| formula | symmetry | system | method | remark | result | lab value |
|---|---|---|---|---|---|---|
| CsTaCl6 | F-43m | - | HSE06 | doubtful | hole mass (harmonic mean over directions) 2.880 m_e | - |
| orthorhombic CaZn2O3 | Immm | in the SrZn2O3 lattice | PBEsol | - | hole mass (harmonic mean over directions) 1.116 m_e; shear modulus (Hill average) 36.90 GPa; Young's modulus (Hill average) 98.77 GPa; Poisson's ratio (Hill average) 0.338; longitudinal speed of sound in a polycrystal 5.511 km/s | - |
| orthorhombic MgAs2 | Cmce | - | LAK | - | hole mass (harmonic mean over directions) 0.794 m_e | - |
| beta-Bi2O3 | - | (001) plane strained biaxially by -0.5% | r2SCAN | doubtful | hole mass (harmonic mean over directions) 2.662 m_e | - |
| N3Cl | Cmc21 | at 4 GPa | rev-vdW-DF2 | doubtful | hole mass (harmonic mean over directions) 4.984 m_e | - |
| CoMn2TaO6 | P1 | - | r2SCAN | - | hole mass (harmonic mean over directions) 1.963 m_e; largest spin moment on one atom 4.318 μB | - |
| trigonal Ba3SrNb2O9 | P-3m1 | +1.2% strain applied along the [11-20] axis | MS-PBEl | doubtful | hole mass (harmonic mean over directions) 1.851 m_e | - |
| monoclinic Lu2Hf2O7 | C2/m | - | PBEsol | - | hole mass (harmonic mean over directions) 1.656 m_e; median energy of the optical transitions 8.883 eV | - |
| monoclinic C5H8NO3PS | P21/c | at 1.5 GPa | LDA | doubtful | hole mass (harmonic mean over directions) 3.895 m_e | - |
| rhombohedral SrBr2 | R-3m | - | r²SCAN+rVV10 | - | hole mass (harmonic mean over directions) 0.960 m_e | - |
| alpha-CF4 | C2/c | at 2 GPa | rVV10 | doubtful | hole mass (harmonic mean over directions) 6.120 m_e | - |
| monoclinic CsK2TlCl4 | P2/m | - | TASK | - | hole mass (harmonic mean over directions) 2.415 m_e; median energy of the optical transitions 12.29 eV | - |
| monoclinic PbGe2F6 | C2/m | - | vdW-DF-cx | - | hole mass (harmonic mean over directions) 1.345 m_e | - |
| monoclinic CaBiSe2Br | C2/m | (001) plane strained biaxially by +1.5%, remaining dimensions unchanged | r2SCAN | - | hole mass (harmonic mean over directions) 2.197 m_e; energy relative to the unstrained cell 2.852 meV/atom; mean in-plane stress, positive in tension 1.024 GPa | - |
| tetragonal MgPbP2 | I-42d | +2.4% strain applied along the [001] axis | r2SCAN | - | hole mass (harmonic mean over directions) 0.204 m_e; median energy of the optical transitions 3.057 eV; energy relative to the unstrained cell 2.130 meV/atom; uniaxial stress, positive in tension 1.123 GPa | - |
| hexagonal SnCdSeTe | P63mc | - | rev-vdW-DF2 | - | hole mass (harmonic mean over directions) 0.291 m_e | - |
| monoclinic CsGaSe3 | Cc | sheared by +4.5% between the [100] and [010] axes | AK13 | - | hole mass (harmonic mean over directions) 3.328 m_e | - |
| rhombohedral Zr2PtNiSi2 | R3m | - | r2SCAN | - | hole mass (harmonic mean over directions) 0.766 m_e; shear modulus (Hill average) 76.65 GPa; Young's modulus (Hill average) 198.3 GPa; elastic constant C11 260.6 GPa; elastic constant C12 112.5 GPa | - |
| GaS | R-3m | - | r²SCAN+D3(BJ) | - | hole mass (harmonic mean over directions) 0.459 m_e | - |
| cubic Li4HF3 | Pm-3m | - | rSCAN | - | hole mass (harmonic mean over directions) 2.148 m_e | - |
| rhombohedral Na4BaAs2 | R-3m | (10-10) plane strained biaxially by +1% | r2SCAN | - | hole mass (harmonic mean over directions) 0.386 m_e; energy relative to the unstrained cell 0.895 meV/atom; mean in-plane stress, positive in tension 0.552 GPa | - |
| monoclinic CCl3F3Si | C2/m | at 1 GPa | r²SCAN+D3(BJ) | doubtful | hole mass (harmonic mean over directions) 2.286 m_e | - |
| chalcopyrite CuGaS2 | I-42d | - | r2SCAN | - | hole mass (harmonic mean over directions) 0.464 m_e | hole mass = 0.69 m_e (chalcopyrite) |
| trigonal ordered Ga0.625Al0.375Se0.625S0.375 | P3m1 | at 4.5 GPa | GLLB-SC | - | hole mass (harmonic mean over directions) 0.461 m_e | - |